{"formula": "BaAu2O2", "sg": "I41/amd", "xc": "HSEsol", "calculated widest band gap in the vicinity of the Fermi level [eV]": 2.396, "calculated ε(lowest unoccupied) − ε(highest occupied) [eV]": 2.396}